Computed values

| crystal | space group | case | theory | remark | result |
|---|---|---|---|---|---|
| monoclinic HfO2 | P21/c | Ca on Hf's site next to a vacancy of O, charge +1, spin 1/2, on the O site with 3 Hf at a mean 2.08 Å, about C1 symmetry, nucleus: O with 2 Hf at 1.98 to 2.06 Å and 1 Ca at 2.25 Å, 2.81 Å from the atom with the most spin | HSE06 | this charge is never the stable one | principal ¹⁷O hyperfine value (smallest in size) -0.03 MHz; principal ¹⁷O hyperfine value (middle in size) -0.31 MHz; principal ¹⁷O hyperfine value (largest in size) -18.3 MHz; core-polarization part of the isotropic ¹⁷O hyperfine coupling 4.93 MHz |
| orthorhombic antipolar Hf₀.₅Zr₀.₅O₂ (space group No. 61, Pbca) containing scandium on 9.38% and vanadium on 9.38% of its cation sites | - | stress-free, one quasi-random Hf13Zr13Sc3V3O64 cell | PBEsol | not checked against measurements | energy relative to the polar Pca21 phase 11.0 meV per formula unit |
| SiO₂(101) (α-cristobalite, 4.9 single silanols/nm²) | - | band of the bend of OH bonded to Si (mixed with the Si-O stretch of OH bonded to Si; motion of the slab's own bonds; 5 modes per cell) at the reacting site after the step O-SiMe3* + Al2Me6 → O-Al2Me5* + SiMe4 (earlier: SiMe3(NMe2) binds at O-H and loses NMe2 as HNMe2), 1.6 nm² cell | r2SCAN+rVV10 | not checked against measurements; the product may have lower forms | infrared intensity (per cell, field normal to the surface) 320 km/mol |
| amorphous In-Ga-O with In:Ga = 2:1 | - | O atom (bonded to 1 In and 2 Ga; 3.98 Å from the defect) at an O vacancy holding two H (charge +2; as one H on metal and a hydroxyl; the missing O was bonded to 1 In and 2 Ga; nearest metals Ga at 1.8 Å, Ga at 2.0 Å, In at 2.6 Å, In at 3.3 Å and In at 3.3 Å) | r2SCAN | such values missed their lab check; a learned potential made the glass; includes a lasting rearrangement of the glass | quadrupole coupling C_Q of ¹⁷O 4.38 MHz; field-gradient asymmetry η 0.71 |
| hexagonal La2O3 | P-3m1 | Y on La's site, charge -1, spin 1/2, about Cs symmetry, nucleus: La with 7 O at 2.35 to 2.83 Å, 3.83 Å from the atom with the most spin, mean of 2 alike | PBEsol on HSE06 geometries | hardly checked against measurements for such a metal; the defect's images may have set the spin's place; the orbital term is left out, and may be large; the isotropic part lacks core polarization | isotropic ¹³⁹La hyperfine coupling a -0.97 MHz; axial ¹³⁹La hyperfine coupling b (A∥ = a + 2b) 4.06 MHz |
| AlN(0001) with 0.75 ML OH and 0.25 ML H₂O together capping every top Al atom | - | C atom (bonded to 3 H and N; one of 8 alike) of intact adsorbed Hf(NMe2)4, coverage 1.00 per nm² | PBEsol ΔSCF on r2SCAN+rVV10 geometries | not checked against measurements; the slab has an unscreened polarization field; the surface is metastable, as it has a lower form; at best metastable, as a reacted form is lower | core-level C 1s binding-energy shift (relative to C bonded to 3 H and N in gaseous Hf(NMe2)4, a mean over 8 such atoms) -0.66 eV |
| hydroxylated α-Al₂O₃(0001) slab bearing 15.3 bridging OH per square nanometer of surface | - | band of the bend of OH bonded to two Al (mixed with the bend of OH bonded to two Al and Mo; the highest in wavenumber of 7 such; one mode per cell) at the reacting site before the step O-H* + (O)2MoF4* → (O)3MoF3* + HF (earlier: MoF6 binds at O-H and loses F as HF, then the grafted group loses F as HF to another O-H), 1.4 nm² cell | PBEsol | not checked against measurements; rough, from few k-points | infrared intensity (per cell, summed over both in-plane directions) 250 km/mol |
| amorphous In-Zn-O with In:Zn = 5:1 | - | 12 Zn atoms, defect-free, quenched sample 4 | HSE06 on r2SCAN geometries | such values missed their lab check; a learned potential made the glass | mean size of the quadrupole coupling C_Q of ⁶⁷Zn (over all) 23.9 MHz; mean size of the quadrupole coupling C_Q of ⁶⁷Zn (over the 8 bonded to 4 O) 26.2 MHz; mean size of the quadrupole coupling C_Q of ⁶⁷Zn (over the 4 bonded to 5 O) 19.3 MHz |
| amorphous Ga-Zn-O with Ga:Zn = 2:1 | - | O atom (bonded to 3 Ga and 1 Zn; 3.79 Å from the defect) at interstitial H (charge +1; as a hydroxyl; nearest metals Ga at 2.3 Å, Zn at 2.6 Å, Zn at 2.6 Å, Ga at 3.1 Å and Zn at 3.1 Å) | r2SCAN | not checked against measurements; a learned potential made the glass; without the cell's charged background, about 0.2 eV higher per unit of positive charge; with the core hole its sign may differ | initial-state O 1s binding-energy shift (relative to its element's mean in the defect-free film) 0.91 eV; initial-state O 1s binding-energy shift (relative to the same atom without the defect) -0.29 eV |
| initially clean W(110) surface with O at a coverage of 21.2 × 10¹⁴ cm⁻² | - | recoil ejection of O from the surface, kick along the outward normal to the O atom, which has 1 O-W bond to the surface and is outermost, 0.85 nm² cell at 0 K | r2SCAN molecular dynamics | this method missed its lab check on differences between elements' cohesive energies | threshold recoil energy 8.94 eV; ratio of the threshold recoil energy to the frozen-atom removal energy 1.12 |
| adsorbed CH₃CH(CH₃)OH on Ir(111) (cyclopentadienyl precoverage 1.9 nm⁻²) | - | 1.61 nm² cell | r2SCAN+rVV10//rev-vdW-DF2 | the same calculation in rev-vdW-DF2 missed its lab check on clean surfaces; the layer has a lower arrangement that the search missed; the clean surface's cell may differ in width; it binds differently on the clean surface | change in adsorption energy from the clean surface (positive if weaker) 0.21 eV |
| amorphous InGaZnO₄ with a low mass density of 4.75 g cm⁻³ | - | O atom (neighbours Ga at 1.83 Å (which has 4 O), Ga at 1.87 Å (4 O), In at 2.36 Å (6 O)), defect-free, quenched sample 8, rearranged to a lower form, 1 eV broadening, energy scale calibrated to ZnO's measured peak | r2SCAN with a full core hole | such values missed their lab check; a learned potential made the glass | onset of the O K-edge absorption (where the cross-section reaches 0.25 Mb) 531.78 eV; centroid of the O K-edge absorption (over 528 to 548 eV) 538.44 eV; peak energy of the O K-edge absorption (1st of 2 peaks) 533.9 eV; peak energy of the O K-edge absorption (2nd of 2 peaks) 540.4 eV |
| amorphous In-Ga oxide (In:Ga = 1:2) | - | Ga atom (with a share of the trapped electrons; neighbours O at 1.85, 1.92 and 2.00 Å; nearest metal Ga at 2.46 Å; 3.93 Å from the defect) at interstitial H (charge -1; as a hydroxyl; nearest metals In at 2.5 Å, In at 2.5 Å, Ga at 2.5 Å, Ga at 2.6 Å and In at 2.6 Å) | HSE06 on r2SCAN geometries | such values missed their lab check; a learned potential made the glass; metals trap two of the electrons, and in HSE06 such forms are almost never as stable as charge +1; the sign means little, as η is near 1 | quadrupole coupling C_Q of ⁷¹Ga -30.6 MHz; field-gradient asymmetry η 0.89 |
| orthorhombic Hf₀.₅Zr₀.₅O₂ sandwiched between two TiN(111) electrodes | - | interstitial H (1.8 Å into the orthorhombic Hf0.5Zr0.5O2 from the electrode's outer plane that the polarization points towards; nearest its centre are H at 0.0 Å, Ti at 1.8 Å and Zr at 2.0 Å) in a stack | PBEsol on r2SCAN geometries | atoms' shifts narrowly missed their lab check; one small model of the interface; the stack's own moments are left out | initial-state Ti 2p binding-energy shift caused by the defect (one atom 1.8 Å from the defect's centre) 0.11 eV; initial-state Zr 3d binding-energy shift caused by the defect (one atom 2.0 Å from the defect's centre) 0.22 eV; initial-state Zr 3d binding-energy shift caused by the defect (one atom 2.2 Å from the defect's centre) 0.06 eV; initial-state O 1s binding-energy shift caused by the defect (one atom 2.3 Å from the defect's centre) -0.04 eV; initial-state O 1s binding-energy shift caused by the defect (one atom 2.7 Å from the defect's centre) -0.34 eV; initial-state O 1s binding-energy shift caused by the defect (one atom 2.8 Å from the defect's centre) -0.13 eV |
| gallium nitride (GaN) | - | Re-on-Ga substitution, charge +1, spin 1/2, about Cs symmetry, nucleus: Ga with 4 N at 1.93 to 1.97 Å, 3.15 Å from the atom with the most spin | DD-PBE0 on HSE06 geometries | the sign means little, as η is near 1 | quadrupole coupling eQVzz/h of ⁶⁹Ga 9.51 MHz |
| a single Sb adatom at an A step (with a square microfacet) of Ru(0001) | - | - | transition-state theory on r2SCAN+rVV10 with PBEsol's prefactor | this method missed its lab check on barriers; the slab's magnetism may be an artefact | rate per path of descending the step by a hop (25 °C) 29000 s⁻¹; rate per path of descending the step by a hop (100 °C) 1e+06 s⁻¹; rate per path of descending the step by a hop (250 °C) 5.9e+07 s⁻¹; rate per path of descending the step by a hop (400 °C) 5.6e+08 s⁻¹ |
| Si-H scission in the SiGe cluster model SiH(GeH₃)₂-H by H2O, assisted by H₃PO₄, in water | - | 3 further explicit waters, etchant at 1 mol/L, direct path with no adduct | PBE0-D3(BJ)/SMD//B3LYP-D4 | this method missed its lab check | Gibbs energy barrier at 25 °C (largest rise from the reactants or any minimum reached first) 127.2 kJ/mol; log10 of the Eyring rate per bond in s⁻¹ (25 °C, 1 mol/L of etchant) -9.5 |
| HZO (HfZrO₄) | Pc | C–La defect pair (C_O–La_Zr), polar orthorhombic phase, Hf and Zr in alternate (001) planes, charge +1, at a 4-fold site of O, C1 symmetry, local vibrational mode: the only one | RPBE at r2SCAN's lattice | its lab check passed, but had no case like this; the structure may be metastable in r2SCAN | harmonic wavenumber 852 cm-1 |
| Ti₄₅N₃₀O₂₅ in the amorphous state | - | melt-quenched | PBEsol | a learned potential made the glass | shortest distance from O to the nearest O 2.38 Å; shortest distance from O to the nearest N 2.37 Å; shortest distance from O to the nearest Ti 1.80 Å; shortest distance from N to the nearest N 2.46 Å; shortest distance from N to the nearest Ti 1.81 Å; shortest distance from Ti to the nearest Ti 2.55 Å |
| In(NH₂)₂(NH₃)–NHIn(NH₂)₂(NH₃) + H2O (aqueous In–N cleavage, InN cluster model) | - | 3 further explicit waters, in pure water, hydrolysis | ωB97M-V/SMD//B3LYP-D4 | this method missed its lab check; includes the metal's uptake of water; the metal may hold too few waters; forms with a further bridge, which can be much lower, were left out | Gibbs energy of the reactant complex relative to the separated reactants (25 °C) -196.6 kJ/mol; Gibbs energy of the transition state relative to the separated reactants (In-N breaks, 25 °C) -153.9 kJ/mol; Gibbs energy of the product complex relative to the separated reactants (25 °C) -168.3 kJ/mol |
| inward hopping of O atoms at the CoSi(100) surface with Co/Si termination | - | the most weakly bound atom of an adsorbed layer of 10.3 O atoms/nm² (8 per cell), with the others left on the surface, from its most stable site on the surface to that up to 2.15 Å deep | RPBE on rescaled rev-vdW-DF2 geometries | not checked against measurements; metastable, as a structure with a displaced host atom lies lower; the highest saddle may be that of a move along the surface; the saddle leads to a state with another adatom moved | overall barrier (without zero-point energy) 1.46 eV |
| amorphous indium gallium zinc oxide with an atomic ratio of In:Ga:Zn = 1:3:2 | - | Zn atom (neighbours O at 1.93, 1.97, 2.04 and 2.16 Å; nearest metal Zn at 2.68 Å; 3.68 Å from the defect) at interstitial H (charge +1; as a hydroxyl; nearest metals Ga at 2.4 Å, In at 2.6 Å, Ga at 2.7 Å, Zn at 2.9 Å and Ga at 3.2 Å) | HSE06 ΔSCF on r2SCAN geometries | not checked against measurements; a learned potential made the glass; without the cell's charged background, about 0.2 eV higher per unit of positive charge | core-level Zn 2p binding-energy shift (relative to its element's mean in the defect-free film) 0.21 eV |
| H-terminated Si₀.₅Ge₀.₅(100)-(2×1) (one H per dimer atom) | - | recoil ejection of H from the surface, kick 25° from the outward normal at a random open azimuth to the H atom, which has 1 H-Ge bond to the surface and is outermost, 1.22 nm² cell at 0 K, one trajectory after a recoil of 3.461 eV | r2SCAN molecular dynamics | - | gain in potential energy (at 2.61 fs) 1.18 eV; gain in potential energy (at 5.59 fs) 2.36 eV; gain in potential energy (at 11.47 fs) 2.91 eV |
| amorphous In-Zn-O with In:Zn = 1:1 | - | Zn atom (bonded to 3 O; to 4 O without the defect; 1.68 Å from the defect) at an O vacancy (charge 0; the missing O was bonded to 2 In and 2 Zn; nearest metals In at 1.4 Å, Zn at 1.7 Å, In at 2.6 Å, Zn at 2.7 Å and Zn at 3.0 Å) | r2SCAN | not checked against measurements; a learned potential made the glass; it may ionize in a larger cell; with the core hole its sign may differ | initial-state Zn 1s binding-energy shift (relative to its element's mean in the defect-free film) 0.77 eV; initial-state Zn 1s binding-energy shift (relative to the same atom without the defect) 0.68 eV |
| N vacancy near the interface of pseudomorphic Al₀.₅Ga₀.₅N on GaN(0001) | - | 4.2 Å into the GaN from interface 1, the Ga face, (0001), of GaN against Al0.5Ga0.5N, at a site bonded to 4 Ga | HISS | one site in one model; the same calculation in HSE06 missed its lab check | effective correlation energy U (charge +2) -0.06 eV; effective correlation energy U (charge +1) 2.75 eV; effective correlation energy U (charge 0) 0.05 eV |
| reaction TiCpCl2* → TiCl2* + (Cp)* on Si-terminated TiSi(210) (axes b < c < a) | - | - | rev-vdW-DF2 | DFT didn't follow the whole path | Ti-C distance in the transition state (breaking bond) 2.38 Å; magnitude of the transition state's imaginary frequency (rigid slab) 35 cm-1; net Bader charge on the adsorbate in the transition state -0.48 e; zero-point correction to the forward barrier -0.06 eV |
| amorphous In-Zn-O with In:Zn = 1:3 | - | Zn atom (bonded to 4 O at 1.87 to 2.07 Å), defect-free, quenched sample 7 | HSE06 on r2SCAN geometries | such values missed their lab check; a learned potential made the glass | quadrupole coupling C_Q of ⁶⁷Zn -23.0 MHz |
| polar orthorhombic (Pca21) ZrO₂ with Ba on 6.25% of the cation sites and Nb on 12.5% of the cation sites | - | stress-free, one quasi-random Zr26Nb4Ba2O64 cell, uniform polarization reversal with oxygen crossing the cation planes, through Pbcm | r2SCAN+rVV10 | - | volume per cation site (at the transition state) 34.16 Å³; computed band gap (at the transition state) 3.26 eV |
| antimony replacing a dangling-bond silicon atom back-bonded to three silicon atoms close to the Si(001)–Al₂O₃ interface | - | 0.9 Å into the Si from interface 1, the upper (001) face of Si against Al2O3 | HSE06 | one site in one model | net spin moment (charge state 0) 0.00 μB; length of the Sb atom's shortest bond, to Si (charge state 0) 2.518 Å; intrinsic atomic orbital (IAO) charge of the Sb atom (charge state 0) 0.13 e |
| amorphous In-Ga-Zn oxide (In:Ga:Zn = 1:3:6) | - | O atom (bonded to 4 Zn; 3.59 Å from the defect) at an O vacancy holding one H (charge +1; as H on metal; the missing O was bonded to 1 Ga and 3 Zn; nearest metals Zn at 1.7 Å, Zn at 2.1 Å, Ga at 2.7 Å, Zn at 2.7 Å and Ga at 3.5 Å) | LAK on r2SCAN geometries | such values missed their lab check; a learned potential made the glass | quadrupole coupling C_Q of ¹⁷O 2.01 MHz |
| unsupported (101) nanosheet comprising 6 cationic layers of t-ZrO₂ (P42/nmc) | - | indexed on a 3.6 × 3.6 × 5.2 Å cell, 1×2 cell, bare, doped with 2 La for Zr and 1 O vacancy per 91 Å² cell, dopants in the middle layers | r2SCAN+rVV10 | not checked against measurements; the doped film is only metastable; the k-mesh can miss a band edge | ionisation energy (face with the higher vacuum level) 7.27 eV; ionisation energy (face with the lower vacuum level) 7.16 eV; electron affinity (face with the higher vacuum level) 2.88 eV; electron affinity (face with the lower vacuum level) 2.77 eV; computed band gap (counting any surface states) 4.39 eV |
| amorphous indium gallium zinc oxide with an atomic ratio of In:Ga:Zn = 4:1:1 | - | O atom (bonded to 1 In and 3 Zn; 3.80 Å from the defect) at interstitial H (charge -1; as a hydroxyl; nearest metals Zn at 2.5 Å, In at 2.5 Å, In at 2.7 Å, In at 2.8 Å and In at 3.0 Å) | HSE06 on r2SCAN geometries | such values missed their lab check; a learned potential made the glass; metals trap two of the electrons, and in HSE06 such forms are almost never as stable as charge +1; includes a lasting rearrangement of the glass | quadrupole coupling C_Q of ¹⁷O -2.31 MHz |